DFT results

We ran HSE06-D3(BJ)//r²SCAN+rVV10 on the reaction O-[C5H13O2Si]* + Mo(NtBu)2(NMe2)2 → O-Mo(NtBu)2(NMe2)* + [C5H13O2Si]NMe2 (Mo(NtBu)2(NMe2)2 = bis(tert-butylimido)bis(dimethylamido)molybdenum) at a full inhibitor layer of trimethoxy(propyl)silane (bound by Si(nPr)(OMe)3 + H* → SiC5H13O2* + CH4O; 2.8 per nm²) on amorphous SiO2 surface with an OH density of 4.1 nm⁻² (supercell area of 1.45 nm²) (remark: not checked against measurements; from a constrained structure, not a true saddle; one patch of a glass that a learned potential made; the slab has a lower form) and found that its transition-state energy relative to the separated reactants is 4.30 eV and its activation energy E_a referenced to the adsorbed state is 5.10 eV.